Computed values

Q: What does r2SCAN give for Zn3MnVN4 (P21)?
A: The crystal density is 5.46 g/cm³, the energy relative to the most stable decomposition products is 95 meV/atom, the atomisation energy per atom is 3.93 eV per atom and the DOS at EF is 0.19 per eV per atom.